Q: What does r²SCAN give for a Zn atom (bonded to 3 O; to 4 O without the defect; 3.63 Å from the defect) at interstitial H (charge -1; as a hydroxyl; nearest metals Ga at 2.6 Å, Ga at 2.7 Å, In at 2.7 Å, In at 2.8 Å and In at 3.2 Å) in non-crystalline In–Ga–Zn oxide with [In]:[Ga]:[Zn] = 3:1:1 (remark: not checked against measurements; a learned potential made the glass; metals trap two of the electrons, and in HSE06 such forms are almost never as stable as charge +1; without the cell's charged background, about 0.2 eV higher per unit of positive charge; with the core hole its sign may differ)?
A: The Zn 1s BE shift (initial state only) vs. mean Zn BE of the defect-free film is 0.43 eV and the initial-state ΔBE(Zn 1s) vs. the same atom without the defect is 0.92 eV.

Task: estimate the r²SCAN result for a Zn atom (bonded to 4 O; 3.59 Å from the defect) at an O vacancy (charge 0; the missing O was bonded to 4 Zn; nearest metals Zn at 1.5 Å, Zn at 1.7 Å, Zn at 2.4 Å, Zn at 2.9 Å and Zn at 3.0 Å) in amorphous GaZnO_x (Ga/Zn = 1/5) (remark: not checked against measurements; a learned potential made the glass; includes a lasting rearrangement of the glass; with the core hole its sign may differ).
Answer: Zn 1s BE shift (initial state only) vs. mean Zn BE of the defect-free film -0.38 eV and initial-state ΔBE(Zn 1s) vs. the same atom without the defect 0.06 eV

Task: estimate the r²SCAN result for a Zn atom (bonded to 4 O; 3.00 Å from the defect) at interstitial H (charge -1; as H on metal; nearest metals Zn at 1.6 Å, Zn at 1.7 Å, In at 3.0 Å, Zn at 3.0 Å and In at 3.1 Å) in amorphous InZnO_x (In/Zn = 1/3) (remark: not checked against measurements; a learned potential made the glass; the structure isn't a minimum in HSE06; usually not the lowest form at this charge; without the cell's charged background, about 0.2 eV higher per unit of positive charge; with the core hole its sign may differ).
Answer: Zn 1s BE shift (initial state only) vs. mean Zn BE of the defect-free film -0.22 eV and initial-state ΔBE(Zn 1s) vs. the same atom without the defect -0.06 eV

Task: estimate the r²SCAN result for a Zn atom (bonded to 4 O; 2.83 Å from the defect) at an O vacancy with one H 2.1 Å away (charge -1; as H on metal; the missing O was bonded to 1 Ga and 3 Zn; the metals nearest to the vacant site are Ga at 1.5 Å, Zn at 1.7 Å, Zn at 1.8 Å, Zn at 2.0 Å and Zn at 3.3 Å) in non-crystalline In–Ga–Zn oxide with [In]:[Ga]:[Zn] = 1:1:2 (remark: not checked against measurements; a learned potential made the glass; it may ionize in a larger cell; metals trap two of the electrons, and in HSE06 such forms are almost never as stable as charge +1; without the cell's charged background, about 0.2 eV higher per unit of positive charge; with the core hole its sign may differ).
Answer: Zn 1s BE shift (initial state only) vs. mean Zn BE of the defect-free film -0.18 eV and initial-state ΔBE(Zn 1s) vs. the same atom without the defect -0.06 eV

Task: estimate the r²SCAN result for a Zn atom (bonded to 4 O; 2.79 Å from the defect) at interstitial H (charge +1; as a hydroxyl; nearest metals In at 2.7 Å, Zn at 2.7 Å, Zn at 2.8 Å, In at 2.8 Å and In at 2.9 Å) in amorphous In-Ga-Zn oxide (In:Ga:Zn = 4:1:1) (remark: not checked against measurements; a learned potential made the glass; without the cell's charged background, about 0.2 eV higher per unit of positive charge; with the core hole its sign may differ).
Answer: Zn 1s BE shift (initial state only) vs. mean Zn BE of the defect-free film 0.23 eV and initial-state ΔBE(Zn 1s) vs. the same atom without the defect 0.17 eV

Task: estimate the r²SCAN result for a Zn atom (with a share of the trapped electrons; neighbours O at 1.94, 2.02 and 2.20 Å; nearest metal Ga at 2.60 Å; 1.49 Å from the defect) at an O vacancy (charge 0; the missing O was bonded to 1 Ga and 3 Zn; nearest metals Zn at 1.5 Å, Ga at 1.7 Å, Zn at 2.2 Å, Zn at 2.2 Å and Zn at 3.3 Å) in amorphous GaZnO_x (Ga/Zn = 1/2) (remark: not checked against measurements; a learned potential made the glass; with the core hole its sign may differ).
Answer: Zn 1s BE shift (initial state only) vs. mean Zn BE of the defect-free film 0.62 eV and initial-state ΔBE(Zn 1s) vs. the same atom without the defect 0.97 eV

Q: What does r²SCAN give for a Zn atom (bonded to 4 O; 3.77 Å from the defect) at an O vacancy with one H 3.7 Å away (charge +1; as H on metal; the missing O was bonded to 3 In and 2 Zn; the metals nearest to the vacant site are Zn at 2.2 Å, In at 2.2 Å, In at 2.3 Å, In at 2.5 Å and Zn at 2.5 Å) in non-crystalline In–Ga–Zn oxide with [In]:[Ga]:[Zn] = 2:1:3 (remark: not checked against measurements; a learned potential made the glass; without the cell's charged background, about 0.2 eV higher per unit of positive charge; with the core hole its sign may differ)?
A: The Zn 1s BE shift (initial state only) vs. mean Zn BE of the defect-free film is 0.01 eV and the initial-state ΔBE(Zn 1s) vs. the same atom without the defect is 0.11 eV.

Task: estimate the r²SCAN result for a Zn atom (with a share of the trapped electrons; neighbours O at 1.97, 2.11 and 2.30 Å; nearest metal Ga at 2.44 Å; 2.33 Å from the defect) at interstitial H (charge -1; as a hydroxyl; nearest metals Zn at 2.2 Å, Zn at 2.3 Å, Ga at 2.4 Å, Ga at 2.5 Å and Zn at 2.6 Å) in amorphous Ga-Zn oxide (Ga:Zn = 1:1) (remark: not checked against measurements; a learned potential made the glass; metals trap two of the electrons; includes a lasting rearrangement of the glass; without the cell's charged background, about 0.2 eV higher per unit of positive charge; with the core hole its sign may differ).
Answer: Zn 1s BE shift (initial state only) vs. mean Zn BE of the defect-free film 1.07 eV and initial-state ΔBE(Zn 1s) vs. the same atom without the defect 0.96 eV

Task: estimate the r²SCAN result for a Zn atom (bonded to 5 O; 3.22 Å from the defect) at interstitial H (charge +1; as a hydroxyl; nearest metals In at 2.5 Å, Zn at 2.5 Å, Zn at 2.6 Å, Zn at 2.8 Å and Zn at 2.8 Å) in amorphous InZnO_x (In/Zn = 1/5) (remark: not checked against measurements; a learned potential made the glass; includes a lasting rearrangement of the glass; without the cell's charged background, about 0.2 eV higher per unit of positive charge; with the core hole its sign may differ).
Answer: Zn 1s BE shift (initial state only) vs. mean Zn BE of the defect-free film -0.06 eV and initial-state ΔBE(Zn 1s) vs. the same atom without the defect -0.12 eV

Task: estimate the r²SCAN result for a Zn atom (bonded to 4 O; 3.04 Å from the defect) at an O vacancy holding two H (charge 0; as two H on metals; the missing O was bonded to 2 In and 2 Zn; nearest metals In at 2.1 Å, Zn at 2.2 Å, Zn at 2.4 Å, In at 2.8 Å and Zn at 3.0 Å) in amorphous InZnO_x (In/Zn = 1/2) (remark: not checked against measurements; a learned potential made the glass; includes a lasting rearrangement of the glass; with the core hole its sign may differ).
Answer: Zn 1s BE shift (initial state only) vs. mean Zn BE of the defect-free film 0.29 eV and initial-state ΔBE(Zn 1s) vs. the same atom without the defect 0.50 eV

Q: What does r²SCAN give for a Zn atom (bonded to 4 O; 3.36 Å from the defect) at an O vacancy (charge +2; the missing O was bonded to 2 In and 1 Zn; nearest metals In at 2.1 Å, Zn at 2.4 Å, In at 3.0 Å, Zn at 3.0 Å and In at 3.2 Å) in amorphous InZnO_x (In/Zn = 2/1) (remark: not checked against measurements; a learned potential made the glass; includes a lasting rearrangement of the glass; without the cell's charged background, about 0.2 eV higher per unit of positive charge; with the core hole its sign may differ)?
A: The Zn 1s BE shift (initial state only) vs. mean Zn BE of the defect-free film is -0.15 eV and the initial-state ΔBE(Zn 1s) vs. the same atom without the defect is -0.13 eV.

Task: estimate the r²SCAN result for a Zn atom (bonded to 4 O; 3.70 Å from the defect) at an O vacancy (charge +2; the missing O was bonded to 2 Ga and 2 Zn; nearest metals Zn at 2.1 Å, Ga at 2.5 Å, Zn at 2.5 Å, Ga at 3.3 Å and Ga at 3.3 Å) in non-crystalline In–Ga–Zn oxide with [In]:[Ga]:[Zn] = 1:3:6 (remark: not checked against measurements; a learned potential made the glass; includes a lasting rearrangement of the glass; without the cell's charged background, about 0.2 eV higher per unit of positive charge; with the core hole its sign may differ).
Answer: Zn 1s BE shift (initial state only) vs. mean Zn BE of the defect-free film -0.21 eV and initial-state ΔBE(Zn 1s) vs. the same atom without the defect -0.18 eV

Q: What does r²SCAN give for a Zn atom (with a share of the trapped electrons; neighbours O at 2.05, 2.13 and 2.17 Å; nearest metal Zn at 2.60 Å; 1.56 Å from the defect) at an O vacancy (charge 0; the missing O was bonded to 4 Zn; nearest metals Zn at 1.5 Å, Zn at 1.6 Å, Zn at 1.7 Å, Zn at 2.9 Å and Zn at 3.2 Å) in non-crystalline In–Ga–Zn oxide with [In]:[Ga]:[Zn] = 5:1:6 (remark: not checked against measurements; a learned potential made the glass; with the core hole its sign may differ)?
A: The Zn 1s BE shift (initial state only) vs. mean Zn BE of the defect-free film is 0.95 eV and the initial-state ΔBE(Zn 1s) vs. the same atom without the defect is 0.98 eV.

Q: What does r²SCAN give for a Zn atom (bonded to 4 O; 3.35 Å from the defect) at an O vacancy (charge +2; the missing O was bonded to 1 In, 1 Ga and 1 Zn; nearest metals Ga at 2.4 Å, In at 2.5 Å, Zn at 2.6 Å, Ga at 2.8 Å and Zn at 3.3 Å) in low-density a-InGaZnO4 model with ρ = 5.24 g·cm⁻³ (remark: not checked against measurements; a learned potential made the glass; without the cell's charged background, about 0.2 eV higher per unit of positive charge; with the core hole its sign may differ)?
A: The Zn 1s BE shift (initial state only) vs. mean Zn BE of the defect-free film is 0.34 eV and the initial-state ΔBE(Zn 1s) vs. the same atom without the defect is 0.07 eV.

Q: What does r²SCAN give for a Zn atom (bonded to 4 O; 3.62 Å from the defect) at an O vacancy holding two H (charge 0; as two H on metals; the missing O was bonded to 3 In and 1 Zn; nearest metals In at 2.0 Å, Zn at 2.1 Å, In at 2.2 Å, In at 2.3 Å and Zn at 3.6 Å) in non-crystalline In–Ga–Zn oxide with [In]:[Ga]:[Zn] = 2:1:2 (remark: not checked against measurements; a learned potential made the glass; with the core hole its sign may differ)?
A: The Zn 1s BE shift (initial state only) vs. mean Zn BE of the defect-free film is 0.07 eV and the initial-state ΔBE(Zn 1s) vs. the same atom without the defect is 0.03 eV.

Q: What does r²SCAN give for a Zn atom (bonded to 4 O; 2.62 Å from the defect) at interstitial H (charge +1; as a hydroxyl; nearest metals Ga at 2.4 Å, Ga at 2.5 Å, Ga at 2.5 Å, Zn at 2.6 Å and In at 3.1 Å) in non-crystalline In–Ga–Zn oxide with [In]:[Ga]:[Zn] = 1:3:2 (remark: not checked against measurements; a learned potential made the glass; without the cell's charged background, about 0.2 eV higher per unit of positive charge; with the core hole its sign may differ)?
A: The Zn 1s BE shift (initial state only) vs. mean Zn BE of the defect-free film is 0.18 eV and the initial-state ΔBE(Zn 1s) vs. the same atom without the defect is 0.29 eV.